Formula	Functional	Remark	Adatom-surface atom exchange rate per path at 25 °C [s⁻¹]	Adatom-surface atom exchange rate per path at 100 °C [s⁻¹]	Adatom-surface atom exchange rate per path at 250 °C [s⁻¹]	Adatom-surface atom exchange rate per path at 400 °C [s⁻¹]
single Al adatom on the Cu(100) surface	transition-state theory on PBEsol with r²SCAN+rVV10's prefactor	the same calculation in r2SCAN+rVV10 missed its lab check on barriers; the prefactor is assumed, and may be tenfold off	0.61	250	240000	1.1e+07
single Ru adatom on the Mo(110) surface alloy with 25 at.% Ag in the outermost layer	transition-state theory on PBEsol with r²SCAN+rVV10's prefactor	not checked against measurements; the adatom is metastable, as it's lower once it enters or rearranges the surface; the added element's arrangement is assumed; the prefactor is assumed, and may be tenfold off	4.8e-13	4.8e-08	0.024	34
single Al adatom on the Al_0.75Ta_0.25 surface alloy on Al(111) (alloyed in the top layer only)	transition-state theory on RPBE with r²SCAN+rVV10's prefactor	not checked against measurements; the added element's arrangement is assumed; the prefactor is assumed, and may be tenfold off	580000	1.2e+07	3.6e+08	2.5e+09
single Mo adatom on the W(110) surface alloy with 25 at.% Sn in the outermost layer	transition-state theory on PBEsol with r²SCAN+rVV10's prefactor	not checked against measurements; the added element's arrangement is assumed; the prefactor is assumed, and may be tenfold off	1.1e-23	1.6e-16	2.2e-08	0.00072
single Ir adatom on a pseudomorphic Cu overlayer two atomic layers thick on Ir(111)	transition-state theory on PBEsol	not checked against measurements; the adatom is metastable, as it's lower once it enters or rearranges the surface; it's partly embedded in the top layer; the added element's arrangement is assumed; the prefactor is assumed, and may be tenfold off; only a scale, as the barrier is under 3 kT	1.6e+12	2.6e+12	5e+12	7.7e+12
a single Cu adatom on one layer of pseudomorphic Ni on Ru(0001)	transition-state theory on r²SCAN+rVV10 with PBEsol's prefactor	not checked against measurements; the added element's arrangement is assumed; the prefactor is assumed, and may be tenfold off	860	66000	9.3e+06	1.5e+08
a single Mo adatom on Ta(110) with Au in a quarter of its top layer	transition-state theory on RPBE with r²SCAN+rVV10's prefactor	not checked against measurements; the added element's arrangement is assumed; the prefactor is assumed, and may be tenfold off	0.86	330	290000	1.3e+07
single Ru adatom on the Co(0001) surface alloy with 25 at.% Ti in the outermost layer	transition-state theory on RPBE	not checked against measurements; the added element's arrangement is assumed; the prefactor is assumed, and may be tenfold off	2.7e-07	0.0018	39	10000